Calculated properties

DFT-PBEsol gives substitutional Si on the Sb site (Si(Sb)) (site 3 of 3) in In₆AsSb₅ (space group No. 2) (sublattice concentration 1/10) a density of states within about 0.4 eV of the Fermi level of 0.555 states/eV per atom.
PET-OMat-S (machine-learned potential) predicts that substitutional Hf on the Sr site (Hf(Sr)) in BaSrRhGe (space group No. 160) (sublattice concentration 1/7) has a substitution energy of 0.70 eV.
DFT-HSE06 gives SrHgAs₂O₇ (space group No. 2) a calculated widest gap near the Fermi level of 3.212 eV and a calculated gap between filled and empty levels of 3.212 eV.
DFT-HSE06 predicts that the (010) facet of GeO₂ (space group No. 33) (film 7.2 angstroms in thickness) has an ionization energy of 9.14 eV.
r2SCAN+D3(BJ) predicts that a sheet of LaH2Cl (space group R-3m) (3 layers) has a mean electron mass of 1.74 m_e.
sX-LDA gives a 2D form of CaPb₂Br₆ (space group No. 12) (2 layers thick) a calculated smallest direct gap of 3.817 eV.
DFT-r2SCAN predicts that a neutral Rh vacancy (V(Rh)) in RhCoAl₂ (space group No. 225) (32-atom host supercell) has a mean outward shift of the defect site's first shell of neighbours of -0.119 Å and a largest shift of a host atom of 0.119 Å.
DFT-PBEsol predicts that ScInAl₆N₈ (space group No. 12) has an energy of formation of -1.21 eV/atom.